Computed values

compound & symmetry & system & method & remark & harmonic mean of the directional hole effective masses [mₑ] \\
\hline
LiTaO$_3$ & R$\bar{3}$c & - & r²SCAN & - & 1.723 \\
C$_2$H$_{18}$ZnN$_2$O$_{12}$S$_2$ & P$\bar{1}$ & at 1 GPa & HSE06+D3(BJ) & doubtful & 4.693 \\